Simulation summary

Q: What does r²SCAN give for Ir3Ni (R-3m) (remark: doubtful)?
A: The elastic modulus C44 is 169.9 GPa, the Voigt-Reuss-Hill Poisson ratio ν_VRH is 0.255, the longitudinal wave speed cL in a polycrystal is 5.443 km/s, the S-wave velocity of the polycrystalline material is 3.121 km/s and the Debye temperature ΘD from the average sound velocity is 434.0 K.

Q: What does PET-MAD-S 1.6 (machine-learned potential) give for tetragonal CaCu2InS4 (I-42m)?
A: The elastic modulus C44 is 15.28 GPa, the Voigt-Reuss-Hill Poisson ratio ν_VRH is 0.372, the longitudinal wave speed cL in a polycrystal is 4.365 km/s, the S-wave velocity of the polycrystalline material is 1.968 km/s and the Debye temperature ΘD from the average sound velocity is 242.3 K.

Task: estimate the PET-OMAD-S (machine-learned potential) result for rhombohedral Sc2InAlN4 (R3m).
Answer: elastic modulus C44 109.0 GPa, Voigt-Reuss-Hill Poisson ratio ν_VRH 0.246, longitudinal wave speed cL in a polycrystal 8.172 km/s, S-wave velocity of the polycrystalline material 4.743 km/s and Debye temperature ΘD from the average sound velocity 709.3 K

Q: What does PET-OMat-S (machine-learned potential) give for tetragonal Hf4PdAl (I422)?
A: The elastic modulus C44 is 34.78 GPa, the Voigt-Reuss-Hill Poisson ratio ν_VRH is 0.399, the longitudinal wave speed cL in a polycrystal is 3.539 km/s, the S-wave velocity of the polycrystalline material is 1.450 km/s and the Debye temperature ΘD from the average sound velocity is 180.0 K.

Task: estimate the HSE06 result for cubic NbRuBi (F-43m).
Answer: elastic modulus C44 52.58 GPa, Voigt-Reuss-Hill Poisson ratio ν_VRH 0.346, longitudinal wave speed cL in a polycrystal 4.804 km/s, S-wave velocity of the polycrystalline material 2.329 km/s and Debye temperature ΘD from the average sound velocity 286.3 K

Q: What does PBEsol give for cubic BaCaAuP (F-43m)?
A: The elastic modulus C44 is 12.69 GPa, the Voigt-Reuss-Hill Poisson ratio ν_VRH is 0.325, the longitudinal wave speed cL in a polycrystal is 3.427 km/s, the S-wave velocity of the polycrystalline material is 1.745 km/s and the Debye temperature ΘD from the average sound velocity is 197.4 K.

Task: estimate the SG4 result for MgLaScIn (F-43m).
Answer: elastic modulus C44 54.16 GPa and Voigt-Reuss-Hill Poisson ratio ν_VRH 0.273

Q: What does SevenNet-l3i5+D3(BJ) (machine-learned potential) give for trigonal In2Ga4PBi5 (P3m1)?
A: The elastic modulus C44 is 10.24 GPa, the Voigt-Reuss-Hill Poisson ratio ν_VRH is 0.376, the longitudinal wave speed cL in a polycrystal is 2.866 km/s, the S-wave velocity of the polycrystalline material is 1.276 km/s and the Debye temperature ΘD from the average sound velocity is 135.4 K.

Q: What does PET-MAD-S 1.6 (machine-learned potential) give for rhombohedral InBiTe2 (R-3m)?
A: The elastic modulus C44 is 27.88 GPa, the Voigt-Reuss-Hill Poisson ratio ν_VRH is 0.280, the longitudinal wave speed cL in a polycrystal is 2.750 km/s, the S-wave velocity of the polycrystalline material is 1.520 km/s and the Debye temperature ΘD from the average sound velocity is 155.5 K.

Q: What does PET-MAD-S 1.6+D3(BJ) (machine-learned potential) give for rhombohedral Cd2Mg3STe4 (R3m)?
A: The elastic modulus C44 is 11.12 GPa, the Voigt-Reuss-Hill Poisson ratio ν_VRH is 0.351, the longitudinal wave speed cL in a polycrystal is 3.619 km/s, the S-wave velocity of the polycrystalline material is 1.732 km/s and the Debye temperature ΘD from the average sound velocity is 183.5 K.

Q: What does PET-OMat-S (machine-learned potential) give for CdSn3Te4 (P4/mmm)?
A: The elastic modulus C44 is 12.43 GPa, the Voigt-Reuss-Hill Poisson ratio ν_VRH is 0.284, the longitudinal wave speed cL in a polycrystal is 3.254 km/s, the S-wave velocity of the polycrystalline material is 1.788 km/s and the Debye temperature ΘD from the average sound velocity is 187.2 K.

Q: What does SevenNet-l3i5 (machine-learned potential) give for tetragonal BaCoCuP2 (I-4m2)?
A: The elastic modulus C44 is 41.06 GPa, the Voigt-Reuss-Hill Poisson ratio ν_VRH is 0.304, the longitudinal wave speed cL in a polycrystal is 4.792 km/s, the S-wave velocity of the polycrystalline material is 2.543 km/s and the Debye temperature ΘD from the average sound velocity is 319.4 K.